First-principles data

With r2SCAN+rVV10, we obtain for Ba2In2O5 [Ima2] a G-modulus of 43 GPa and a modulus of elasticity in tension of 113 GPa.

Calculations on TmFe4Ge2 [P4_2/mnm] with r²SCAN yield a G-modulus of 29 GPa and a modulus of elasticity in tension of 81 GPa.

Calculations on 1T-HfTe2 [P-3m1] with r2SCAN+D4 yield a G-modulus of 19 GPa and a modulus of elasticity in tension of 44 GPa.

Calculations on CaBi2 [Cmcm] with r2SCAN+rVV10 yield a G-modulus of 21 GPa and a modulus of elasticity in tension of 55 GPa.